Calculated properties

Crystal  Space group  Case  Functional  Result
beta-Ga2O3  C2/m  fluorine–beryllium defect pair (F(O)–Be(Ga)), charge +1, spin 1/2, on the Ga site with 4 O at a mean 1.84 Å and the O site with 3 Ga at a mean 1.91 Å, about C1 symmetry, nucleus: Ga with 4 O at 1.81 to 1.93 Å, 1.93 Å from the atom with the most spin  HSE  ⁶⁹Ga quadrupolar coupling constant CQ 30.7 MHz; asymmetry parameter of the electric-field-gradient (EFG) tensor 0.89; integrated spin magnetization in the atom's Voronoi volume -0.007 electrons; atomic s spin population ρs (PAW sphere) -0.004 electrons; spin-up minus spin-down p occupation in the atom's PAW sphere -0.009 electrons; atomic d spin population ρd (PAW sphere) 0.003 electrons
GaN  -  scandium–lithium defect pair (Sc(Ga)–Li(Ga)), charge 0, spin 1, about Cs symmetry, nucleus: Ga with 4 N at 1.93 to 1.94 Å, 1.94 Å from the atom with the most spin, mean of 2 alike  PBEsol on HSE06 geometries  ⁶⁹Ga quadrupolar coupling constant CQ 9.66 MHz; integrated spin magnetization in the atom's Voronoi volume -0.001 electrons